Simulation summary

- Mn5Si3-type Y5Si3: linear response in r2SCAN electron-phonon coupling constant λ 0.30
- Sr2Ag5Zn5 (Pmmm): linear response in r2SCAN electron-phonon coupling constant λ 0.50